Crystal	Space group	System	Functional	Remark	Result
TaVGa2	Amm2, #38	+0.8% biaxial strain in the (001) plane	DFT-r2SCAN	-	longest V bond length in the first coordination shell 3.346 Å
Sc3VO4Br4	Fmm2, #42	-	r2SCAN+D3(BJ)	-	longest V bond length in the first coordination shell 2.140 Å
α-vanadium pentoxide	-	+1.5% biaxial strain in the (100) plane	DFT-r2SCAN	-	longest V bond length in the first coordination shell 2.060 Å; ε_⊥ (normal to the (100) plane) -0.919 %
Mg3V2O8 (magnesium orthovanadate)	Cmce, #64	-0.5% biaxial strain in the (001) plane	DFT-r2SCAN	-	longest V bond length in the first coordination shell 1.791 Å; ε_⊥ (normal to the (001) plane) 0.373 %
V2S5 (vanadium pentasulfide)	P21/m, #11	-0.5% biaxial strain in the (001) plane	r2SCAN+D3(BJ)	-	longest V bond length in the first coordination shell 2.613 Å; ε_⊥ (normal to the (001) plane) 0.561 %
V5Si	Cmmm, #65	at 3 GPa	DFT-r2SCAN	-	longest V bond length in the first coordination shell 3.105 Å; volume change -1.444 %
VRuPtAu	Pmmm	+1.5% biaxial strain in the (100) plane	DFT-r2SCAN	doubtful	longest V bond length in the first coordination shell 2.841 Å; ε_⊥ (normal to the (100) plane) -1.692 %
V5Ru	Cmmm	-0.75% biaxial strain in the (100) plane	DFT-r2SCAN	-	longest V bond length in the first coordination shell 2.987 Å; ε_⊥ (normal to the (100) plane) 0.911 %
NbVO5	Ama2, #40	+2.4% biaxial strain in the (001) plane	DFT-r2SCAN	-	longest V bond length in the first coordination shell 1.707 Å; ε_⊥ (normal to the (001) plane) -4.415 %